Calculated properties

compound, space group, system, functional, remark, net magnetic moment μ [μ_B/atom]
HfMn4As2, P42/mnm, "(100) surface, 10.4 Å film", PBEsol, doubtful, 0.48
MnFe2Ga (010), Immm, 6.0 Å film, HSE06, -, 2.35
YFe4Si2 (100), P4_2/mnm, 10.5 Å film, HISS, -, 1.43
KFeAgF6, C2, "(100) surface, 5.9 Å film", r2SCAN, -, 0.44
VSe2, R3m, -, HSE06+D3, -, 0.33
La2FePdO6 (11-20), R-3, 11.3 Å film, r²SCAN+rVV10, not the ground state, 0.40
MnFeNi5Ga, Amm2, -, r2SCAN, -, 1.19
CoNi3Cu2, P3m1, "(11-20) surface, 3.7 Å film", PBEsol, -, 0.65
Zr2VCu3, R-3m, -, PBEsol, -, 0.16
RuCo3, P-6m2, -, r2SCAN, -, 1.26
UIrSn, P-62m, -, PBEsol, -, 0.70
TiCo5 (100), Cmmm, 3.5 Å film, PBEsol, doubtful, 1.04
BaRuIrAs2, -, "(100)-oriented slab, about 8 Å thick, with Co for the outermost Ru", LDA, -, 0.06
Zr2Ti2CrN5, I4/mmm, -, HSE06, -, 0.29
La3RhO7, Cmcm, -, BLYP, -, 0.17
K2IrCl2Br4 (001), C2/m, 5.8 Å film, r2SCAN, -, 0.11
TaNb3Mn2Ru6, I4mm, -, AM05, -, 0.72
ZrMnPt2, I4/mmm, "(100) surface, 10.0 Å film", mBEEF, -, 1.07
Ni8Sb (001), I4/mmm, 7.2 Å film, HSE06, "doubtful: the cells may be in different spin or electronic states, so their differences needn't come from the stated change", 0.77
Fe5Pt2PdNi2 (110), Pmmm, 8.5 Å film, HSE06, "doubtful: the cells may be in different spin or electronic states, so their differences needn't come from the stated change", 1.87
CaMn2NP (100), Cmcm, 7.1 Å film, r2SCAN, -, 1.35
TiVGe (001), P4/nmm, 21.0 Å film, PBEsol, -, 0.10
CoPt, I41/amd, "(101) surface, 10.0 Å film", PBEsol, -, 1.18
CaCo2P2 (100), I4/mmm, 3.8 Å film, PBEsol, -, 0.00